Computed values

When the (001) surface of beta-TaNO [P21/c] (5.1 Å film) is calculated with DFT (LDA), the computed band gap is 1.84 eV. Experimentally, bulk TaNO (P21/c) has a band gap of 2.5 eV (approximate value). When a free-standing 2D crystal of InAgCl₄ [#12] (2L) is calculated with DFT-HSE06, the E_vac − E_CBM is 4.29 eV. We ran HSE06@PBE on a neutral Sn vacancy defect (v_Sn) in SnSiO₄ [#20] (24-atom supercell) and found that its computed electronic gap between occupied and empty levels is 2.309 eV, its cell spin magnetic moment is 4 μ_B and its largest single-site spin moment (m_max) is 0.486 μ_B. When a (001)-oriented surface of Co₂Fe₃ [#139] (thickness t = 21.1 Å) is calculated with DFT-PBEsol, the surface formation energy is 2.95 J/m2. When a free-standing 2D crystal of MoSeTe [#186] (1 layer thick) is calculated with vdW-DF-C09, the computed smallest direct gap is 1.387 eV. We ran DFT-PBEsol on AlNb₂C MAX phase and found that its density of states within about 0.2 eV of the Fermi energy is 0.402 states/eV per atom. We ran DFT (LDA) on a (100)-oriented surface of TiO₂(B) (thickness t = 5.8 Å) and found that its VBM depth below vacuum is 8.27 eV. In the lab, TiO2 (anatase, I41/amd) shows an ionisation energy of 7.3 eV (valence band maximum relative to vacuum). When the (001) surface of SrCaSi [Pnma] (9.1 Å film) is calculated with DFT (LDA), the E_vac − E_CBM is 2.42 eV.